Simulation summary

1. SrAgZnSi2 (strontium silver zinc silicide) (space group I-4m2): HSE06 (remark: doubtful: it includes the strain energy of another functional's geometry) formation energy from the elements -0.31 eV atom⁻¹
2. InGa2Te2Se (space group Cm), sheet, 2 layers: PET-MAD-S 1.6+D3(BJ) (machine-learned potential) cleavage energy E_cl 0.28 J/m^2
3. MoCo5 intermetallic (space group P-62m), (10-10) surface, 3.8 Å film: PBEsol computed bandgap energy 0.00 eV
4. MgHg2Te3 (space group Cmc21), (100) surface, 13.7 Å film: HISS electron affinity (EA) 3.95 eV
5. KNaTl2O2 (potassium sodium thallium oxide) (space group Cm): SOGGA (remark: doubtful: it includes the strain energy of another functional's geometry) formation energy from the elements -0.92 eV atom⁻¹
6. Ag1 I2 In4 Li1 Se6 (space group P1): r²SCAN average electron effective mass 0.20 m_0
7. Bi1 S3 Sb1 Se2 Sn2 (space group Cm): r2SCAN-L (remark: doubtful: it includes the strain energy of another functional's geometry) formation energy from the elements -0.35 eV atom⁻¹
8. Ge3 Mg8 Si1 (space group Pm-3m): PBEsol bulk modulus B 54 GPa
9. Sr2Cu3ZnSn4 intermetallic (space group C222): PBEsol density of states within about 0.4 eV of the Fermi energy 0.348 states/eV per atom
10. Rh3Co7 intermetallic (space group P-6m2): HSE03 (remark: doubtful: the cell isn't fully relaxed) density of states within about 0.4 eV of the Fermi energy 0.409 states/eV per atom, spin polarisation in the vicinity of the Fermi level -22.36 %, largest single-site spin moment (m_max) 2.300 μ_B
11. W6PtNi intermetallic (space group P4/mmm), Mn_Ni, 1 in 4: PBEsol density of states within about 0.4 eV of the Fermi energy 0.831 states/eV per atom, spin polarisation in the vicinity of the Fermi level -1.69 %, cell spin magnetic moment 2.43 μ_B, largest single-site spin moment (m_max) 2.163 μ_B
12. Ge3 Mo4 Si5 (space group P4mm), Nb_Mo (site 4 of 4), 1 in 16: r²SCAN lattice parameter a 3.249 Å, lattice constant c 15.98 Å, mean dopant-site bond length (CN = 10) 2.654 Å, relative change in volume per atom 0.511 %
13. Ru2Co5 (space group R-3m), (0001) surface, 14.2 Å film: AM05 WF 5.07 eV
14. Ga1 In1 S1 Te1 (space group P-6m2), O_i[0], 32-atom cell, from the pure elements: MS0 (remark: doubtful: it includes the strain energy of another functional's geometry) ΔE_f -1.02 eV
15. C1 Ge4 Si1 (space group I-4m2), Si_i[0], 30-atom cell, from the pure elements: HSE06 (remark: doubtful: it includes the strain energy of another functional's geometry) ΔE_f -0.22 eV
16. Mn4NiAuN2 (manganese nickel gold nitride) (space group P-6m2), Pd_Ni, 1 in 4: PBEsol+DMFT highest long-lived on-site d-electron moment in the paramagnetic (PM) phase 3.644 μ_B, maximum equal-time d-shell moment 3.815 μ_B
17. Hf2 S3 Se3 Sn1 (space group P3m1), Se_S[0] (site 1 of 3), 63-atom cell, from the pure elements: rVV10 ΔE_f 0.62 eV
18. Cu7GaAl4 (space group P-1): PBEsol bulk modulus B 136 GPa
19. Ba5Ag3 intermetallic (space group P63/mcm), Ca_Ba (14-fold site), 1 in 20: r²SCAN density of states within about 0.4 eV of the Fermi energy 0.966 states/eV per atom
20. Hf5NbIn2 intermetallic (space group I4/mmm): PET-OMAD-S (machine-learned potential) modulus of rigidity (Hill average) 36.87 GPa, isotropic Young's modulus in the Voigt–Reuss–Hill (VRH) scheme 98.48 GPa, single-crystal elastic constant C11 119.2 GPa, single-crystal elastic constant C12 98.09 GPa, single-crystal elastic constant C13 79.20 GPa, single-crystal elastic constant C33 146.7 GPa
21. Cu3PtZn intermetallic (space group C2/c): r2SCAN+SOC density of states within about 0.4 eV of the Fermi energy 0.320 states/eV per atom
22. BaAu2AlSn intermetallic (space group Cmme), Si_Sn, 1 in 6: PET-MAD-S 1.6 (machine-learned potential) ΔE_sub 0.79 eV
23. La4Al3O10 (lanthanum aluminum oxide) (space group I4/mmm): HSE06 formation energy from the elements -3.34 eV atom⁻¹
24. Cu2 Ge1 Hg1 S1 Se3 (space group Cm), Ag_Cu, 1 in 8: PBEsol ΔE_sub 0.33 eV
25. Al1 As5 B1 Ga3 (space group Cm), Si_Ga (site 2 of 3), 1 in 15: r2SCAN+rVV10 (remark: doubtful: it includes the strain energy of another functional's geometry) ΔE_sub 1.50 eV
26. V8W intermetallic (space group I4/mmm): PET-OMat-S (machine-learned potential) formation energy from the elements -0.02 eV atom⁻¹
27. Y3Pt2Ga4 (space group C2/m), (110) surface, 7.9 Å film: r²SCAN surface formation energy 1.33 J/m^2
28. AgAlSe2 (silver aluminum selenide) (space group P42/m), Cd_Al, 1 in 8: HSE06 computed largest energy gap near the Fermi level 3.056 eV, computed E_gap (HOMO-LUMO) 0.000 eV; vs measured: undoped AgAlSe2 (chalcopyrite, I-42d): band gap 2.55 eV
29. Ti2Mo2Ru intermetallic (space group I4/mmm), Sc_Ti, 1 in 10: r2SCAN+D3(BJ)-ATM density of states within about 0.4 eV of the Fermi energy 0.569 states/eV per atom
30. Ge2STe (space group Cc), neutral Te vacancy, 32-atom cell: PBEsol mean outward NN displacement Δr around the defect -0.275 Å, maximum change in position of a host atom 1.110 Å
31. half-Heusler NaCdAs: PBEsol (remark: without LO-TO splitting) highest Γ-point phonon frequency 206 1/cm
32. TiNb2Ga4 (space group I4/mmm), (101) surface, 12.6 Å film: HSE06 density of states within about 0.2 eV of the Fermi energy 0.374 states/eV per atom